1. CdCN2 (space group #194): r2SCAN+rVV10 net magnetization 0.0 μ_B/atom
2. Te5O4F22 (space group #139): r2SCAN meta-GGA net magnetization 0.0 μ_B/atom
3. Ru2PdPt6Pb (space group #139): r2SCAN meta-GGA volumetric mass density 17.93 g/cm3, atomization energy per atom 5.40 eV atom⁻¹, total density of states (TDOS) at EF 0.856 per eV per atom
4. LiTaIrGa (space group F-43m): DFT (PBE) net magnetization 0.0 μ_B/atom